First-principles data

[PBEsol] Na2Zn2CSe [P4mm], under uniaxial strain of +3% in the [110] direction: CBM effective mass = 0.11 m0
[PBE] BaPbHf2O6 [Pmm2]: CBM effective mass = 0.97 m0
[optB88-vdW] CrSi2 [P6422], +2.4% uniaxial strain along [0001]: CBM effective mass = 0.85 m0; vs expt.: unstrained CrSi2 (C40, P6222): electron mass = 20.2 m_e (density-of-states)
[GLLB-SC] Mg2ZnCl6 [C2/m]: CBM effective mass = 0.71 m0
[PBE] Li2AgAuPd2O4 [Pmm2], -1% biaxial strain in the (100) plane (remark: doubtful: the gap is so narrow that the bands may be inverted): CBM effective mass = 0.86 m0
[PBE] Y3GaO6 [R3]: CBM effective mass = 0.46 m0
[PBE] InGa2Al2As5 [Imm2]: CBM effective mass = 0.04 m0
[PBEsol] K2TaNbO6 [P4/mmm], [001], [100] shear strain component = +1.8% (remark: doubtful): CBM effective mass = 0.39 m0